antifluorite Rb₂O [Fm3̄m, no. 225] by PBE0-1/3 => calculated smallest valence-to-conduction band gap at the same k-point 4.733 eV
V₂TaN [C2/m, no. 12] by mBEEF => electronic density of states near the Fermi level (within about 0.2 eV) 0.512 states/eV per atom, average band velocity magnitude at E_F 3.365 10⁵ m/s
ordered Zr₂Se₀.₅S₀.₅ [C2/m, no. 12] by MS1 (remark: doubtful: it includes the strain energy of another functional's geometry) => alloy formation enthalpy from the P63/mmc parent compounds Zr₂S and Zr₂Se 9.879 meV per atom
BaAgS2 [P4/mmm] by MACE-MPA-0 (machine-learned potential) => cell volume per atom 26.6 Å³ per atom
GaScLi₂Se₄ [I4̄, no. 82] by PBEsol => lowest zone-center optical phonon frequency (negative if imaginary) 60.56 cm^-1, ⟨ε_∞⟩ 5.652, directionally averaged long-wavelength refractive index 2.377, optical birefringence (extraordinary minus ordinary) 0.078
ordered In₀.₈Al₀.₂As₀.₂P₀.₈ [R3m, no. 160] by LDA (remark: doubtful: it includes the strain energy of another functional's geometry) => heat of formation -0.27 eV/atom
Cu2HgSnSe3Te [Cm] by PET-OMAD-S (machine-learned potential) (remark: without LO-TO splitting) => maximum zone-center phonon frequency (no LO-TO splitting) 214 cm^-1
InTi [P4/mmm, no. 123], at the lattice parameters of TiAl by PBEsol => electronic density of states near the Fermi level (within about 0.2 eV) 0.703 states/eV per atom, average band velocity magnitude at E_F 3.960 10⁵ m/s, intraband plasma frequency ω_p (isotropic average) 4.641 eV, basal-plane Drude plasma energy ħω_p 5.037 eV, Drude plasma frequency for light polarized along c 3.724 eV, ⟨ρλ⟩ (orientational average) 10.50 10⁻¹⁶ Ω m²
InRhPtSc [F4̄3m, no. 216] by HSE12 => lowest zone-center optical phonon frequency (negative if imaginary) 101.2 cm^-1
SnSiC [Imm2, no. 44] by vdW-DF-cx => electronic density of states near the Fermi level (within about 0.2 eV) 0.214 states/eV per atom
Al₂Cd₂ZnTe₆ [P1, no. 1] by SG4 => calculated VBM–CBM gap 1.41 eV
Mo₂TaC [P6₃/mmc, no. 194] by r2SCAN => calculated VBM–CBM gap 0.00 eV